ordered In<sub>0.5</sub>Ga<sub>0.5</sub>As, struck As lattice atom, CuAu-ordered ZB, 2 Ga and 2 In neighbours, 144-atom cell, 0 K, launched roughly 3° from [1-11], 5° from the nearest-neighbour bond, 0.2 Å impact parameter on the Ga atom 2.5 Å ahead / r²SCAN molecular dynamics (remark: not checked against measurements; from the kinematics of one head-on collision with a free atom) / minimum H ion energy to give the threshold recoil (for any lasting damage): 182 eV / minimum He ion energy to give the threshold recoil (for any lasting damage): 49.4 eV / minimum B ion energy to give the threshold recoil (for any lasting damage): 21.6 eV / minimum F ion energy to give the threshold recoil (for any lasting damage): 14.7 eV / minimum Ar ion energy to give the threshold recoil (for any lasting damage): 10.5 eV / minimum As ion energy to give the threshold recoil (for any lasting damage): 9.52 eV
SiO<sub>2</sub>, struck Si lattice atom, α-quartz phase, primary knock-on atom with 4 bonds to O, 180 atoms, T = 0 K, initial velocity along [0.27 -1 0.73 -0.64] at 49° to one of its bond vectors, aimed 1.2 Å off the O atom 3.3 Å ahead / r²SCAN molecular dynamics (remark: this method missed its lab check in oxides; from the kinematics of one head-on collision with a free atom) / minimum H ion energy to give the threshold recoil (for any lasting damage): 256 eV / minimum He ion energy to give the threshold recoil (for any lasting damage): 78.3 eV / minimum B ion energy to give the threshold recoil (for any lasting damage): 42.6 eV / minimum F ion energy to give the threshold recoil (for any lasting damage): 35.5 eV / minimum Ar ion energy to give the threshold recoil (for any lasting damage): 35.3 eV / minimum As ion energy to give the threshold recoil (for any lasting damage): 43.1 eV